Simulation summary

Ni2PtFe3 [C2/m]
functional: GGA-PBE
mean nearest-neighbour (NN) distance of nickel for a coordination number of 12: 2.587 Å
mean nearest-neighbour (NN) distance of platinum for a coordination number of 12: 2.596 Å